Calculated properties

the gas-phase reaction Ir(acac)(cod) → Ir(cod) + acac (acac: acetylacetonate, cod: 1,5-cyclooctadiene) was studied in a collision-limit estimate on PBE0-D3(BJ) with Lindemann falloff (remark: not checked against measurements), where its log k upper limit (base 10, k in s⁻¹) at 300 °C and 100 Pa N2 equals -22.1.
the gas-phase reaction Al(Me-amd)(CH3)2 → AlH(CH3)2 + CH3NC(CH3)NCH2 (Me-amd: N,N'-dimethylacetamidinate) was studied in transition-state theory on ωB97M(2)//ωB97M-V with Lindemann falloff (remark: the same calculation in ωB97M-V missed its lab check on main-group rates; the saddle lies below the separated products; a bond opens before this saddle, over an unknown barrier), where its log k upper limit (base 10, k in s⁻¹) at 300 °C and 100 Pa N2 equals -9.0.
Within transition-state theory on ωB97M(2)//PBE0-D3(BJ) with Lindemann falloff, the gas-phase reaction Ni(CH2CHCH2)2 → Ni + CH2CHCH2CH2CHCH2 (remark: the same calculation in ωB97M-V missed its lab check on main-group rates; the saddle lies below the separated products; far from the other functionals; a ground state's spin is unsure; the products need a change of spin) is found to have a log k upper limit (base 10, k in s⁻¹) at 300 °C and 100 Pa N2 of -20.2.
the gas-phase reaction Ru(tmm)(CO)3 → Ru(CO)3 + tmm (tmm: trimethylenemethane) was studied in a collision-limit estimate on CCSD(T)//PBE0-D3(BJ) with Lindemann falloff (remark: not checked against measurements; a species has a lower, rearranged form; the products need a change of spin), where its log k upper limit (base 10, k in s⁻¹) at 300 °C and 100 Pa N2 equals -20.7.
the gas-phase reaction cyclo[C(CH2CH3)(SiI3)CHCHCHCH] → cyclo[C(CH2CH3)(SiI2)CHCHCHCH] + I was studied in a collision-limit estimate on PBE0-D3(BJ) with Lindemann falloff (remark: not checked against measurements), where its log k upper limit (base 10, k in s⁻¹) at 300 °C and 100 Pa N2 equals -8.3.
the gas-phase reaction CH3NCHC(CH2)OH → CH2NCHC(CH2)OH + H was studied in a collision-limit estimate on PBE0-D3(BJ) with Lindemann falloff (remark: not checked against measurements), where its log k upper limit (base 10, k in s⁻¹) at 300 °C and 100 Pa N2 equals -13.6.
Within a collision-limit estimate on r²SCAN-D4//PBE0-D3(BJ) with Lindemann falloff, the gas-phase reaction IrH(CO)4 → Ir(CO)4 + H (remark: not checked against measurements) is found to have a log k upper limit (base 10, k in s⁻¹) at 300 °C and 100 Pa N2 of -10.5.
the gas-phase reaction MoH2(EtCp)2 → Mo(EtCp)2 + H2 was studied in a collision-limit estimate on ωB97M(2)//PBE0-D3(BJ) with Lindemann falloff (remark: not checked against measurements; the products need a change of spin), where its log k upper limit (base 10, k in s⁻¹) at 300 °C and 100 Pa N2 equals 5.3.
Within a collision-limit estimate on ωB97M-V//PBE0-D3(BJ) with Lindemann falloff, the gas-phase reaction SiBr2(CH3)2 → SiBr2CH3 + CH3 (remark: not checked against measurements) is found to have a log k upper limit (base 10, k in s⁻¹) at 300 °C and 100 Pa N2 of -16.6.
Within a collision-limit estimate on r²SCAN-D4//PBE0-D3(BJ) with Lindemann falloff, the gas-phase reaction CH3CH2CHCH2 → CH2CHCH2 + CH3 (remark: not checked against measurements) is found to have a log k upper limit (base 10, k in s⁻¹) at 300 °C and 100 Pa N2 of -6.4.
Within a collision-limit estimate on CCSD(T)//PBE0-D3(BJ) with Lindemann falloff, the gas-phase reaction BH2F → BHF + H (remark: not checked against measurements) is found to have a log k upper limit (base 10, k in s⁻¹) at 300 °C and 100 Pa N2 of -28.0.
Within a collision-limit estimate on CCSD(T)//PBE0-D3(BJ) with Lindemann falloff, the gas-phase reaction SiI3CH2CHCH2 → SiI2CH2CHCH2 + I (remark: not checked against measurements) is found to have a log k upper limit (base 10, k in s⁻¹) at 300 °C and 100 Pa N2 of -9.7.
the gas-phase reaction CH2C(OH)CHCO → CH2C(O)CHCO + H was studied in a collision-limit estimate on PBE0-D3(BJ) with Lindemann falloff (remark: not checked against measurements), where its log k upper limit (base 10, k in s⁻¹) at 300 °C and 100 Pa N2 equals -12.8.
Within a collision-limit estimate on CCSD(T)//PBE0-D3(BJ) with Lindemann falloff, the gas-phase reaction Nb(CH3)3Cl2 → Nb(CH3)2Cl2 + CH3 (remark: not checked against measurements) is found to have a log k upper limit (base 10, k in s⁻¹) at 300 °C and 100 Pa N2 of 1.4.
the gas-phase reaction cyclo[CH(CH3)CH2CH2CH2CH2CH2] → cyclo[C(CH3)CH2CH2CH2CH2CH2] + H was studied in a collision-limit estimate on r²SCAN-D4//PBE0-D3(BJ) with Lindemann falloff (remark: not checked against measurements), where its log k upper limit (base 10, k in s⁻¹) at 300 °C and 100 Pa N2 equals -17.0.
Within a collision-limit estimate on ωB97M-V//PBE0-D3(BJ) with Lindemann falloff, the gas-phase reaction Ti(CH3)2Cp2 → Ti(CH3)2Cp + Cp (remark: not checked against measurements; unsure, as CCSD(T) disagrees) is found to have a log k upper limit (base 10, k in s⁻¹) at 300 °C and 100 Pa N2 of -5.2.
the gas-phase reaction Al(C2H5)2F → Al(C2H5)F + C2H5 was studied in a collision-limit estimate on ωB97M-V//PBE0-D3(BJ) with Lindemann falloff (remark: not checked against measurements), where its log k upper limit (base 10, k in s⁻¹) at 300 °C and 100 Pa N2 equals -10.3.
the gas-phase reaction MoOF4 → MoOF3 + F was studied in a collision-limit estimate on r²SCAN-D4//PBE0-D3(BJ) with Lindemann falloff (remark: not checked against measurements), where its log k upper limit (base 10, k in s⁻¹) at 300 °C and 100 Pa N2 equals -23.5.
Within transition-state theory on ωB97M(2)//PBE0-D3(BJ) with Lindemann falloff, the gas-phase reaction Ni(CH2CHCH2)Cp → NiHCp + CH2CCH2 (remark: the same calculation in ωB97M-V missed its lab check on main-group rates; the saddle lies below the separated products; far from the other functionals; a bond opens before this saddle, over an unknown barrier; the products need a change of spin) is found to have a log k upper limit (base 10, k in s⁻¹) at 300 °C and 100 Pa N2 of -15.6.
Within a collision-limit estimate on CCSD(T)//PBE0-D3(BJ) with Lindemann falloff, the gas-phase reaction Al(CH3CH(CH2)CH3)I2 → Al(CH3CHCH2)I2 + CH3 (remark: not checked against measurements) is found to have a log k upper limit (base 10, k in s⁻¹) at 300 °C and 100 Pa N2 of -10.8.
Within a collision-limit estimate on r²SCAN-D4//PBE0-D3(BJ) with Lindemann falloff, the gas-phase reaction Al(CH3)I2 → AlI2 + CH3 (remark: not checked against measurements) is found to have a log k upper limit (base 10, k in s⁻¹) at 300 °C and 100 Pa N2 of -10.5.
Within transition-state theory on ωB97M-V//PBE0-D3(BJ) with Lindemann falloff, the gas-phase reaction Al(acac)Cl2 → Al(CH3)Cl2 + CH3C(O)CHCO (acac: acetylacetonate) (remark: this method missed its lab check on main-group rates; the saddle lies below the separated products; a bond opens before this saddle, over an unknown barrier) is found to have a log k upper limit (base 10, k in s⁻¹) at 300 °C and 100 Pa N2 of -12.3.
Within a collision-limit estimate on r²SCAN-D4//PBE0-D3(BJ) with Lindemann falloff, the gas-phase reaction Al(N(CH3)2)Cl2 → Al(CH3NCH2)Cl2 + H (remark: not checked against measurements) is found to have a log k upper limit (base 10, k in s⁻¹) at 300 °C and 100 Pa N2 of -15.2.
the gas-phase reaction Al(C2H5)2I → Al(C2H5)(CH2)I + CH3 was studied in a collision-limit estimate on PBE0-D3(BJ) with Lindemann falloff (remark: not checked against measurements), where its log k upper limit (base 10, k in s⁻¹) at 300 °C and 100 Pa N2 equals -11.8.